{"formula": "Sc5InN6", "sg": "C2/m", "xc": "r²SCAN", "shortest distance between two atoms [Å]": 2.204}
{"formula": "ordered Ge2.5Si0.5C", "sg": "P3m1, No. 156", "case": "(11-20)-oriented surface, thickness t = 5.4 Å", "xc": "r2SCAN+D3(BJ)", "density of states within about 0.2 eV of the Fermi level [states/eV per atom]": 0.402}